According to GGA-PBEsol, Au6As3Te2Se [Cm] has a DOS near E_F (about ±0.4 eV) of 0.436 states/eV per atom. According to HSE, B2NP [P3m1] has a calculated E_gap of 1.23 eV. According to optB88-vdW, Ga2Ir [Fm-3m] has an elastic modulus C44 of 20.65 GPa, a Poisson's ratio from the Hill-averaged bulk and shear moduli of 0.424, a longitudinal sound speed in the polycrystalline material of 3.767 km s⁻¹, a polycrystalline shear wave velocity of 1.372 km s⁻¹ and a θ_D^el of 178.2 K. According to CAM-B3LYP, ScLuB2O6 [R-3] ([0001] axis strained uniaxially by -0.5%) has a calculated E_g (direct) of 9.968 eV, a ΔE vs. the undeformed cell of 0.122 meV per atom and a σ (uniaxial, tension positive) of -0.733 GPa. At the mBEEF level, Zn5LiNi [P4/mmm] shows a DOS near E_F (about ±0.2 eV) of 0.351 states/eV per atom. At the GGA-PBEsol level, MgHgS2 [R-3m] (at 4 GPa) shows a calculated E_gap of 1.18 eV. At the HSE06+BSE level, PbAg2Se2O8 [R-3m] shows an E_B of the lowest-lying direct exciton of 0.593 eV and a refractive index at 589 nm including excitonic effects of 2.091. According to PET-OMAD-S (machine-learned potential), In2B2NSb3 [P3m1] has a polycrystalline shear modulus in the Voigt-Reuss-Hill approximation of 18.14 GPa, an isotropic Young's modulus in the Voigt–Reuss–Hill (VRH) scheme of 49.65 GPa, an elastic modulus C11 of 135.5 GPa, an elastic modulus C12 of 53.34 GPa, an elastic modulus C13 of 30.40 GPa and an elastic modulus C33 of 88.05 GPa. At the WC level, Nb4TaCN4 [P3m1] shows a calculated E_gap of 0.00 eV. According to HSE, Si4C3Ge [Pmm2] (+1% biaxial strain in the (001) plane) has a DOS near E_F (about ±0.2 eV) of 0.076 states/eV per atom and an average of the two in-plane principal stresses (tension taken as positive) of 3.134 GPa. According to revTPSS, GaCoOsHf [F-43m] has an average volume per atom of 14.3 A^3/atom. According to GGA-PBEsol, ordered In0.75Al0.25As0.5Sb0.5 [Pmm2] has a θ_D^el of 229.7 K. At the GGA-PBEsol level, B4PBiSb2 [R3m] shows a wavenumber of the lowest-lying optical phonon at the Brillouin zone centre (negative if imaginary) of 64.07 cm^-1. According to HSE, Ga3Au4 [I4/mmm] has a DOS near E_F (about ±0.2 eV) of 0.211 states/eV per atom. At the GGA-PBEsol level, KRbSe [F-43m] shows an average volume per atom of 39.6 A^3/atom. At the LDA level, ScSr2O3H [I4mm] (remark: doubtful) shows an electron band mass of 0.68 m_0.